First-principles data

GaN, Nb substitutional on Ga, net spin 1 μB at charge +1 and 2 μB at charge 0; HISS (remark: such barriers missed their lab check, and real ones can be far lower); classical electron trapping barrier from configuration-coordinate potential energy curves, defect charge +1 before capture 0.00 eV; Marcus barrier for electron capture in charge state +1 0.00 eV; Marcus barrier for hole capture in charge state 0 2.41 eV
bare TiN(100) slab, MoCl5 adsorbed on a full inhibitor layer of 3-hexyne (bound by hexyne → C6H9* + ½ H2; 2.8 per nm²), 1.78 nm² cell; optB88-vdW//r²SCAN+rVV10 (remark: not checked against measurements); adsorption energy of the intact molecule, negative when bound -2.30 eV
methylated amorphous SiO2 (a model of SiOCH), with 2.8 Si-CH3 and 1.4 OH per nm², reaction triazole → C2H2N3* + H* (by N-H scission, opening one of the surface's Si-O bonds; triazole = 1,2,4-triazole), 1.45 nm² cell; ωB97M-V//r²SCAN+rVV10 (remark: not checked against measurements; one patch of a glass that a learned potential made; the slab may have a lower form); final-state energy with products adsorbed, relative to reactants at infinite separation 0.48 eV
zincblende SiC, Mg substitutional on Si, charge -2, no free-carrier scattering; HSE06 (partly with r²SCAN force constants) + T-matrix and Boltzmann transport (remark: the same calculation in r2SCAN missed its lab check on dopants that give free carriers; the defect's scattering is probably a little low; may not be converged in the phonon mesh); κ_lat(300 K) at a defect concentration of 1×10¹⁷ cm⁻³ 541 W m-1 K-1; phononic thermal conductivity at 300 K with 1 × 10¹⁸ defects per cubic centimeter 535 W m-1 K-1; κL at 300 K with 1 × 10¹⁹ defects/cm³ 495 W m-1 K-1; lattice thermal conductivity (LTC) with 1 × 10^20 defects/cm^3 at T = 300 K 353 W m-1 K-1; lattice thermal conductivity at 300 K for a defect concentration of 1 × 10²¹ cm⁻³ 185 W m-1 K-1
SiHI3(a) → SiHI2(a) + I(a) on the (110) face of CsCl-prototype RuSi terminated by both Ru and Si; rev-vdW-DF2 (remark: this method missed its lab check; it probably has a faster way to split; DFT didn't follow the whole path); transition-state energy relative to the adsorbed reactant 0.06 eV; transition-state energy referenced to the vapour-phase reactant -1.08 eV
In-Ga-Zn oxide (amorphous, 3:1:2 metal atomic ratio), In atom (neighbours O at 2.16, 2.18, 2.19, 2.21, 2.29 and 2.36 Å; nearest metal In at 3.32 Å; 5.32 Å from the defect) at an O vacancy (charge +1; the missing O was bonded to 1 In and 2 Zn; nearest metals In at 2.0 Å, Zn at 2.1 Å, Zn at 2.2 Å, In at 3.3 Å and Ga at 3.5 Å); LAK on r²SCAN geometries (remark: a learned potential made the glass; this form is never the stable one in HSE06); s-orbital spin population in the atom's PAW sphere 0.001 electrons; p component of the local spin magnetization in the PAW sphere 0.000 electrons; nd↑ − nd↓ in the atom's PAW sphere 0.000 electrons
amorphous In-Ga-Zn oxide (In:Ga:Zn = 4:2:3), O atom (bonded to 2 Ga and 2 Zn; 2.99 Å from the defect) at an O vacancy (charge 0; the missing O was bonded to 2 In and 2 Zn; nearest metals In at 1.7 Å, In at 2.2 Å, Zn at 2.2 Å, Zn at 2.6 Å and In at 3.4 Å); LAK on r²SCAN geometries (remark: such values missed their lab check; a learned potential made the glass); ¹⁷O C_Q 2.74 MHz
cyclo[CCHCHCHCH] adsorbed on Ni/Si-terminated NiSi(111) precovered with 13.0 Si per nm², 1.16 nm² cell; optB88-vdW//rev-vdW-DF2 (remark: the same calculation in rev-vdW-DF2 missed its lab check on clean surfaces); formation energy with CH4(g) and H2(g) as reference states 5.40 eV; change in adsorbate binding energy from the clean surface (positive = weakened, negative = strengthened) 0.18 eV